Calculated properties

2H-tungsten diselenide, complex of Nb at the W position and a H interstitial, 2H polytype, at the measured lattice, charge 0, C2v symmetry, local vibrational mode: the highest of 4; r2SCAN; harmonic frequency shift on replacing the defect's hydrogen with deuterium -408.3 cm-1; harmonic frequency ratio r = ω(H)/ω(D) for deuterium substitution of the defect's hydrogen 1.411
solid Zn4(C4H10NO)4(Me)4 (C4H10NO has SMILES CCN([O-])CC), molecular solid, space group: P21/c, formula units per primitive cell: 4; rev-vdW-DF2; Zn-O bond length (avg.) 2.071 Å; Zn-C bond length (avg.) 1.980 Å; Zn-N bond length (avg.) 2.155 Å; intermolecular d_min(O···H) 2.38 Å; closest approach of hydrogen atoms in different molecules 2.14 Å; intermolecular d_min(C···H) 2.79 Å
α-cristobalite SiO2(101) surface with 4.9 single silanol groups per nm², band of the O-H stretch of hydrogen-bonded OH bonded to Ta (one mode per cell) at the reacting site before the step Ta-O-H* + HfCl4 → Ta-O-HfCl3* + HCl (earlier: TaCl5 binds at O-H and loses Cl as HCl, then H2O replaces the grafted group's Cl with OH, releasing HCl (four times)), cell covering 1.6 square nanometres; rev-vdW-DF2 (remark: such values missed their lab check in r2SCAN+rVV10); ω_harm 3325 cm-1
amorphous InGaZnO4 with no surface termination, one impact of a neutral 25 eV H atom, θ = 0°, aim point 0.1 Å from the topmost In atom, impact parameters 1.69 Å to O at the top and 0.10 Å to In at 1.2 Å below the top, T = 0 K, at peak force on the projectile; r²SCAN molecular dynamics (remark: the pseudopotentials make the closest collision's repulsion too high; one trajectory, not a mean; a learned potential made the glass); force on the incident particle 114.9 eV/Å; separation between the projectile and its nearest In neighbour 0.82 Å; projectile depth below the topmost host atom (negative if above) 0.37 Å; projectile KE 0.38 eV
MgO (Fm-3m), Li on Mg's site next to a vacancy of O, charge 0, spin 1/2, about C4v symmetry, nucleus: O with 6 Mg at 2.09 to 2.11 Å, 4.66 Å from the atom with the most spin, mean of 4 alike; DD-PBE0 on HSE06 geometries; isotropic ¹⁷O HFCC -1.15 MHz; electron–nuclear dipolar coupling constant T for ¹⁷O (A∥ = A_iso + 2T) -0.14 MHz; quadrupolar coupling constant χ of oxygen-17 -0.05 MHz; net spin within the atom's Voronoi cell 0.001 electrons
α-AlF3(01-12) with one added AlF3 unit, reaction Al* + 3 F* + 2 iPrOH(g) → AlF(OiPr)2(g) + 2 HF(g) at the added Al atom (originally bonded to 5 F), 1.92 nm² cell; ωB97M-V//r²SCAN+rVV10 (remark: r2SCAN+rVV10 missed its lab check on which materials etch); overall reaction energy per removed atom 4.23 eV
WO2Cl2(ads) on Si-terminated t-WSi2(112) (I precoverage = 5.6 nm⁻²), 1.24 nm² of surface per periodic cell; rev-vdW-DF2 (remark: this method missed its lab check on clean surfaces; the surface itself rearranges; the layer rearranges into a lower form than its reference; an adsorbed state may be short-lived; it may split as it lands; may include a further rebuilding of the surface); ΔE_ads relative to the clean surface (positive = weaker adsorption) 1.69 eV
C2H2/monoclinic HfO2(-111) adsorption system, bare surface, molecular adsorbate, areal density 0.76 nm⁻²; RPBE-D3//r²SCAN+rVV10; adsorption energy, negative when adsorption is favourable -0.84 eV
hexagonal lanthanum oxide, complex of Zr at the La position and an O-site vacancy, charge +1, on the O site with 6 La at 2.73 Å, atom: Zr with 5 O at 2.05 to 2.23 Å, part of the defect; HSE06 ΔSCF on r²SCAN geometries (remark: such values missed their lab check, which had only other elements; less sure, as charge may have moved towards the hole); Zr 3d XPS chemical shift vs. Zr on the La site (q = +1) -0.99 eV
alpha-quartz germanium dioxide, complex of Si at the Ge position and Y at the Ge position, charge 0, spin 1/2, about C1 symmetry, nucleus: O with 1 Ge at 1.70 Å and 1 Y at 2.08 Å, 2.87 Å from the atom with the most spin; HSE06 (remark: a lower, rearranged state exists); p contribution to the site's PAW-sphere spin magnetisation 0.040 electrons
NiAl(110) surface carrying 8.7 adsorbed nitrogen atoms per nm², with no adsorbates beforehand, simulation cell with a 0.92 nm² cross-section parallel to the surface; r²SCAN+rVV10 (remark: a rebuilt layer, which a real surface needn't reach); mean Bader charge before modification of surface Al bonded to 2 N of the added atoms 1.51 e; mean Bader charge of surface Al bonded to 2 added N, after modification 2.15 e; mean d(Al–Ni) of intact back bonds, pre-modification, surface Al receiving 2 added N 2.515 Å; mean Al–Ni back-bond length after modification, intact back bonds of surface Al bonded to 2 added N 2.546 Å
purple plague (Fm-3m), Cr impurity, rich limits from the elemental reference phases or the onset of spontaneous vacancy formation, neglecting secondary compound phases; optB86b-vdW on r²SCAN geometries (remark: the same calculation in r2SCAN missed its lab check); Au-rich equilibrium activation enthalpy of diffusion via V_Al, with its most stable site as the zero of energy 2.07 eV; activation energy for Al-vacancy-mediated diffusion at equilibrium under Al-rich conditions, referenced to the most stable site 2.77 eV
PtCl2(CO)2 adsorbed on Si-terminated PtSi(011) (axes b < a < c) precovered with 3.8 N(CH3)2 per nm², 1.58 nm² cell; optB88-vdW//rev-vdW-DF2 (remark: the same calculation in rev-vdW-DF2 missed its lab check on clean surfaces; an adsorbed state may be short-lived; it may split as it lands; a pose with a barely broken bond is lower; it binds differently on the clean surface); ΔE_ads relative to the clean surface (positive = weaker adsorption) 0.76 eV
polar Pca2_1 Hf0.5Zr0.5O2(001) slab between the (110) faces of two tungsten electrodes shorted together, 8-cation-layer ordered-alloy film, bcc-W electrodes strained to the film lattice, monodomain, sharp interfaces, P relative to cubic fluorite, topmost cation layer fully substituted with Y, 1/2 O vacancies at the top interface per cation in that layer, P pointing away from the top electrode; PBEsol on r²SCAN+rVV10 geometries (remark: not checked against measurements); out-of-plane electric field in the film (negative when opposite to the polarization) -3.1 MV/cm
amorphous-phase In2O3, In atom (bonded to 5 O and 1 H; to 5 O without the defect; 2.38 Å from the defect) at an O vacancy holding one H (charge -1; as H on metal; the missing O was bonded to 3 In; nearest metals In at 1.7 Å, In at 1.9 Å, In at 2.2 Å, In at 3.3 Å and In at 3.7 Å); r2SCAN (remark: not checked against measurements; a learned potential made the glass; the structure isn't a minimum in HSE06; it may ionize in a larger cell; metals trap two of the electrons, and in HSE06 such forms are almost never as stable as charge +1; without the cell's charged background, about 0.2 eV higher per unit of positive charge; with the core hole its sign may differ); initial-state In 1s core-level shift (CLS) from the mean In binding energy in the defect-free film 0.04 eV; defect-induced initial-state shift in the In 1s binding energy of the same atom -0.05 eV
non-crystalline In–Ga–Zn oxide with [In]:[Ga]:[Zn] = 1:4:1, In atom (with a share of the trapped electrons; neighbours O at 2.08, 2.17 and 2.19 Å; nearest metal Ga at 2.67 Å; 1.57 Å from the defect) at an O vacancy (charge 0; the missing O was bonded to 1 In, 1 Ga and 1 Zn; nearest metals Ga at 1.5 Å, In at 1.6 Å, Zn at 2.2 Å, Ga at 3.3 Å and Ga at 3.6 Å); LAK ΔSCF on r²SCAN geometries (remark: not checked against measurements; a learned potential made the glass); ΔBE(In 3d) relative to the In mean in the defect-free film 0.11 eV